DFT results

Within r2SCAN, an In dangling bond with two P and one O back bonds near the interface between HfO2 and In-terminated InP(001) (0.9 Å into the InP from interface 2, the lower cation-terminated (001) face of InP against HfO2, total charge +1, reaction: In-H → bare In + H in a nearby bond) (remark: one path at one site in one model; not checked against measurements) is found to have an energy of the initial state relative to the neutral passivated site alone and a hole at the valence edge of InP of 0.30 eV.